Simulation summary

## amorphous Zn59In17Sn12W12 oxide
r2SCAN with HSE06's shift results
remark: a learned potential made the glass
computed Tauc gap energy E$_T$: 2.90 eV
refractive index at 633 nm: 2.064

## melt-quenched amorphous Zn–Si–Ga–O (20.9 at.% Zn, 11.7 at.% Si, 9.2 at.% Ga and 58.2 at.% O)
r2SCAN+rVV10 results
remark: a learned potential made the glass
density: 4.396 g/cm^3
Young's modulus E: 91.4 GPa
mean cationic coordination number ⟨CN⟩: 4.27
mean bond length: 1.872 Å
formation energy per atom: -2.16 eV/atom

## amorphous Ge18Se82
r2SCAN results
remark: a learned potential made the glass
static dielectric constant: 7.65

## melt-quenched amorphous GeTeSe (atomic ratio Ge:Te:Se = 31:36:33)
r2SCAN results
remark: a learned potential made the glass
static dielectric constant: 17.3

## melt-quenched amorphous Zr–La–Hf–Al–O (12.2 at.% Zr, 11.5 at.% La, 8.3 at.% Hf, 3.9 at.% Al and 64.1 at.% O)
r2SCAN with HSE06's shift results
remark: a learned potential made the glass
computed Tauc gap energy E$_T$: 5.41 eV
refractive index at 633 nm: 2.062

## amorphous Ga30As25S31Se14
r2SCAN with HSE06's shift results
remark: a learned potential made the glass
refractive index at 1550 nm: 2.762

## amorphous Si43Al39Sr18 oxide
r2SCAN+rVV10 results
remark: a learned potential made the glass
density: 2.944 g/cm^3
Young's modulus E: 75.7 GPa
mean cationic coordination number ⟨CN⟩: 4.59
mean bond length: 1.943 Å
formation energy per atom: -3.15 eV/atom

## melt-quenched amorphous Si–O–N (36.2 at.% Si, 46.6 at.% O and 17.2 at.% N)
r2SCAN results
remark: a learned potential made the glass
computed bandgap with tail states: 3.87 eV

## melt-quenched amorphous GeAsSbSe (atomic ratio Ge:As:Sb:Se = 23:18:18:41)
r2SCAN+rVV10 results
remark: a learned potential made the glass
density: 4.907 g/cm^3
Young's modulus E: 23.8 GPa
average coordination number: 2.86
mean bond length: 2.525 Å
formation energy per atom: -0.0794 eV/atom

## amorphous As17Sb11Te43Se29
r2SCAN with HSE06's shift results
remark: a learned potential made the glass; this method failed a lab check: Tauc gap, between like materials
computed Tauc gap energy E$_T$: 0.798 eV

## amorphous As24Si11.5Se64.5
HSE06 results
remark: a learned potential made the glass
computed band gap excluding tail states: 2.52 eV

## melt-quenched amorphous GeAsSeS (atomic ratio Ge:As:Se:S = 48:5:22:25)
r2SCAN results
remark: a learned potential made the glass
static dielectric constant: 18.2

## melt-quenched amorphous Al–Y–Hf–O (20.2 at.% Al, 12.8 at.% Y, 5.8 at.% Hf and 61.2 at.% O)
r2SCAN results
remark: a learned potential made the glass
static dielectric constant: 11.8

## melt-quenched amorphous Zn–Al–Ga–Mg–O (23.1 at.% Zn, 15.8 at.% Al, 3.2 at.% Ga, 3.2 at.% Mg and 54.8 at.% O)
r2SCAN+rVV10 results
remark: a learned potential made the glass
density: 4.324 g/cm^3
Young's modulus E: 107 GPa
mean cationic coordination number ⟨CN⟩: 4.27
mean bond length: 1.908 Å
formation energy per atom: -2.32 eV/atom

## melt-quenched amorphous Zn–Ge–Sn–O (25 at.% Zn, 8.3 at.% Ge, 8.3 at.% Sn and 58.3 at.% O)
r2SCAN+rVV10 results
remark: a learned potential made the glass
density: 5.591 g/cm^3
Young's modulus E: 98.3 GPa
mean cationic coordination number ⟨CN⟩: 4.64
mean bond length: 1.973 Å
formation energy per atom: -1.66 eV/atom

## melt-quenched amorphous Hf–Si–O (18 at.% Hf, 15.3 at.% Si and 66.7 at.% O)
r2SCAN with HSE06's shift results
remark: a learned potential made the glass
computed Tauc gap energy E$_T$: 5.85 eV
refractive index at 633 nm: 1.796

## melt-quenched amorphous Hf–Al–Zr–O (15.3 at.% Hf, 13.1 at.% Al, 7.1 at.% Zr and 64.5 at.% O)
r2SCAN results
remark: a learned potential made the glass
static dielectric constant: 17.0

## melt-quenched amorphous In–Sn–W–O (20.2 at.% In, 9.1 at.% Sn, 5.6 at.% W and 65.2 at.% O)
r2SCAN with HSE06's shift results
remark: a learned potential made the glass
computed Tauc gap energy E$_T$: 2.99 eV
refractive index at 633 nm: 2.098

## melt-quenched amorphous Sn–Si–Mg–O (23.1 at.% Sn, 7 at.% Si, 4.9 at.% Mg and 65 at.% O)
r2SCAN+rVV10 results
remark: a learned potential made the glass
density: 5.337 g/cm^3
Young's modulus E: 115 GPa
mean cationic coordination number ⟨CN⟩: 5.35
mean bond length: 1.991 Å
formation energy per atom: -2.10 eV/atom

## melt-quenched amorphous Hf–Zr–Al–O–N (22.3 at.% Hf, 11.6 at.% Zr, 4.6 at.% Al, 35 at.% O and 26.4 at.% N)
r2SCAN results
remark: a learned potential made the glass
static dielectric constant: 23.8

## melt-quenched amorphous Hf–Al–Zr–O (20.1 at.% Hf, 7.6 at.% Al, 6.9 at.% Zr and 65.4 at.% O)
r2SCAN with HSE06's shift results
remark: a learned potential made the glass
computed Tauc gap energy E$_T$: 5.43 eV
refractive index at 633 nm: 2.048

## amorphous B54Si22K15Al9 oxide
r2SCAN results
remark: a learned potential made the glass
static dielectric constant: 5.06

## melt-quenched amorphous In–Ga–Hf–O (25 at.% In, 9 at.% Ga, 5.1 at.% Hf and 61 at.% O)
r2SCAN results
remark: a learned potential made the glass
static dielectric constant: 15.7

## melt-quenched amorphous Ti–Ge–Ta–O (16.4 at.% Ti, 13.5 at.% Ge, 3 at.% Ta and 67.2 at.% O)
r2SCAN with HSE06's shift results
remark: a learned potential made the glass
computed Tauc gap energy E$_T$: 4.42 eV
refractive index at 633 nm: 2.051

## melt-quenched amorphous Al–Si–O (31.2 at.% Al, 7.3 at.% Si and 61.5 at.% O)
r2SCAN+rVV10 results
remark: a learned potential made the glass
density: 3.007 g/cm^3
Young's modulus E: 137 GPa
mean cationic coordination number ⟨CN⟩: 4.48
mean bond length: 1.778 Å
formation energy per atom: -3.15 eV/atom

## amorphous Ge25Te41.2Se33.8
HSE06 results
remark: a learned potential made the glass
computed band gap excluding tail states: 1.60 eV

## melt-quenched amorphous B–Mg–Al–O (18.7 at.% B, 12.8 at.% Mg, 11.1 at.% Al and 57.4 at.% O)
r2SCAN with HSE06's shift results
remark: a learned potential made the glass
computed Tauc gap energy E$_T$: 6.22 eV
refractive index at 633 nm: 1.574

## melt-quenched amorphous SbTeS (atomic ratio Sb:Te:S = 56:33:11)
r2SCAN with HSE06's shift results
remark: a learned potential made the glass
refractive index at 1550 nm: 5.257

## amorphous Ge51Ta49 oxide
r2SCAN results
remark: a learned potential made the glass
static dielectric constant: 11.1

## melt-quenched amorphous Al–Si–O (28.6 at.% Al, 9.5 at.% Si and 61.9 at.% O)
r2SCAN results
remark: a learned potential made the glass
static dielectric constant: 7.87

## amorphous Ge33Te38Se29
r2SCAN with HSE06's shift results
remark: a learned potential made the glass; this method failed a lab check: Tauc gap, between like materials
computed Tauc gap energy E$_T$: 0.912 eV

## melt-quenched amorphous SiC:H (44 at.% Si, 31 at.% C and 25 at.% H, ρ = 2.087 g/cm³)
r2SCAN+rVV10 results
remark: a learned potential made the glass
Young's modulus E: 114 GPa
mean bond length: 1.974 Å
formation energy per atom: 0.137 eV/atom
calculated pressure: -2.9 GPa